Crystal & Space group & Case & Method & Computed minimum vertical band gap [eV] \\
\hline
LiZnCdGaSe$_4$ & I-4 & (110) plane strained biaxially by +2.25%, remaining dimensions unchanged & B1WC & 2.208 \\